Computed values

Q: What does optB88-vdW give for cubic PbZrO3 (space group Pm-3m)?
A: The CBM effective mass is 0.28 m_e.

Q: What does LDA give for 2H-S2W?
A: The CBM effective mass is 0.47 m_e.

Q: What does LDA give for GeC2O6 (space group C222)?
A: The CBM effective mass is 0.77 m_e.

Task: estimate the RPBE result for CuNbO3 (space group R-3c, rhombohedral).
Answer: CBM effective mass 0.52 m_e

Task: estimate the GGA-PBE result for ordered Mg0.5Zn0.5SnO3 (space group R3, rhombohedral) ((0001) in-plane biaxial strain of +1.5%).
Answer: CBM effective mass 0.23 m_e

Q: What does GGA-PBE give for BaCaTi2O6 (space group P4/mmm)?
A: The CBM effective mass is 0.59 m_e.

Task: estimate the GGA-PBEsol result for NaBaZrBiO6 (space group F-43m) (+0.5% biaxial strain in the (001) plane) (remark: doubtful).
Answer: CBM effective mass 0.34 m_e

Task: estimate the LDA result for ordered Sn0.5Ge0.5F4 (space group C2/m, monoclinic).
Answer: CBM effective mass 0.58 m_e

Task: estimate the r²SCAN result for AgRbSe (space group F-43m, cubic).
Answer: CBM effective mass 0.14 m_e

Q: What does PBE+D3(BJ) give for As2Se5 (space group Fdd2, orthorhombic) (remark: doubtful)?
A: The CBM effective mass is 0.48 m_e.

Q: What does GGA-PBEsol give for K2WO4 (space group C2/m) (at 12 GPa)?
A: The CBM effective mass is 2.40 m_e.

Q: What does GGA-PBEsol give for sinoite (N2OSi2) ((100) in-plane biaxial strain of +1%)?
A: The CBM effective mass is 0.46 m_e.

Q: What does LDA give for Br5CsIPdRb (space group Imm2, orthorhombic) (remark: doubtful: the gap is so narrow that the bands may be inverted)?
A: The CBM effective mass is 0.44 m_e.

Task: estimate the GGA-PBE result for ordered PbZr0.5Ti0.5O3 (space group P4/mmm, tetragonal) (remark: doubtful).
Answer: CBM effective mass 0.78 m_e

Task: estimate the r²SCAN result for ordered Hf0.75Zr0.25O2 (space group P-4m2, tetragonal) ((100) in-plane biaxial strain of +2%) (remark: doubtful).
Answer: CBM effective mass 1.18 m_e

Task: estimate the GGA-PBE result for ordered Sc0.5In0.25Al0.25N (space group C2/m, monoclinic) (under +4.5% shear between [100] and [010]).
Answer: CBM effective mass 0.63 m_e